Calculated properties

Calculations on ZnTaNi2 [P4/mmm] with PET-OMat-S (machine-learned potential) yield a bulk modulus K of 170 GPa.

Calculations on TiCu3Al2 [P63/mmc] with DFT (PBEsol) yield a bulk modulus K of 139 GPa.